DFT results

[r2SCAN] Hf6InN (R-3): Fermi-level density of states g(E_F) in the presence of SOC = 0.75 per eV per atom
[r2SCAN] Ba2Mg12Pt7 (P-6): Fermi-level density of states g(E_F) in the presence of SOC = 0.35 per eV per atom
[r2SCAN] Ge₃Sb₃Ti₁₀ (P-62m, #189): Fermi-level density of states g(E_F) in the presence of SOC = 0.69 per eV per atom
[r2SCAN] intermetallic Zr₅AlPb₃ (P6₃/mcm, #193): Fermi-level density of states g(E_F) in the presence of SOC = 0.63 per eV per atom
[r2SCAN+rVV10] AgBi4Te7 (P-3m1): Fermi-level density of states g(E_F) in the presence of SOC = 0.59 per eV per atom
[r2SCAN] intermetallic Ta₁₀W (C2/m, #12): Fermi-level density of states g(E_F) in the presence of SOC = 1.13 per eV per atom, spin-orbit-corrected cohesive energy E_coh = 7.54 eV/atom
[r2SCAN] intermetallic Sc₅Mg₂Ir₂Au (P4/mbm, #127): Fermi-level density of states g(E_F) in the presence of SOC = 0.89 per eV per atom
[r2SCAN] yttrium niobium platinum silicide Y₂NbPt₃Si₄ (P-4m2, #115): Fermi-level density of states g(E_F) in the presence of SOC = 0.39 per eV per atom, spin-orbit-corrected cohesive energy E_coh = 5.89 eV/atom